Simulation summary

Formula, Symmetry, System, Method, Remark, Result, experimental value
VScSi₂(100) surface, "Pmn2₁, No. 31", 3.6 Å slab, PBE, -, WF 4.15 eV, -
MgZnO2, P3m1, "(11-20) surface, 9.9 Å film", PBE, -, theoretical VBM–CBM gap 2.07 eV, "Mg0.5Zn0.5O (alloy): band gap = 4.5 eV (film, metastable solid solution)"
InB2P3, Imm2, -, LDA, doubtful: it includes the strain energy of another functional's geometry, E_form -0.15 eV per atom, -
ordered AlP₀.₄As₀.₆, "I4̄m2, No. 119", -, PBEsol, without LO-TO splitting, highest Γ-point phonon frequency 444 cm^-1, -
ordered Hf₀.₅Zr₀.₅Br₄, "P2, No. 3", -, LDA, -, effective mass of electrons 2.79 m0, -
α-quartz germanium dioxide(0001) surface, -, 7.7 Å slab, LDA, -, VBM depth below vacuum 8.52 eV, -
PtPdSe2S2, P21/c, "neutral Se-on-Pd antisite, 24-atom cell", HSE06@PBE, -, theoretical largest eigenvalue gap in the neighborhood of the Fermi level 0.828 eV; theoretical energy separation between the highest filled and lowest empty states 0.828 eV, -
SnHfSe₄, "P3̄m1, No. 164", "I substitutional on Se (I_Se) (next to 3 Hf), 1-in-16 replacement", MACE-MPA-0+D3(BJ) (machine-learned potential), -, substitution energy 0.09 eV, -
Ir₃La, "R3̄m, No. 166", -, rev-vdW-DF2, -, theoretical VBM–CBM gap 0.00 eV, "band gap = 0 eV (a metal, no gap)"
Co (cobalt), -, "(111)-oriented film, with a thickness of about 10 Å", LDA, "doubtful: a missing or small moment may come from starting with too little spin, or none", WF 5.56 eV, -
BiMg₃Li₄, "Im3̄m, No. 229", -, RPBE, -, atomic volume 21.3 Å^3/atom, -
Al2TaNbO8, Cm, -, PBE, -, orientationally averaged effective hole mass (harmonic average) 2.872 m0; mixing enthalpy with respect to C2/m AlTaO₄ and C2/m AlNbO₄ 0.115 meV atom⁻¹, -